DFT results

Formula & Symmetry & Theory & Computed maximum gap around the Fermi energy [eV] & Computed electronic gap between occupied and empty levels [eV] \\
\hline
AlBP2 & Pmn21 & DFT (LDA) & 0.480 & 0.480 \\